Formula & Symmetry & System & Theory & Density of states within about 0.4 eV of the Fermi level [states/eV per atom] \\
\hline
tetragonal LaY3P4 & I4/mmm & neutral vacancy on the Y sublattice (VY) (site 2 of 2), supercell of 32 atoms & WC & 0.341 \\
TiTaCN & R3m & P substituting for N, 14.3% P & PBEsol & 0.337 \\